According to hybrid DFT (HSE06), Zr₇CoO₁₆ [P1] has a calculated electronic band gap of 1.93 eV.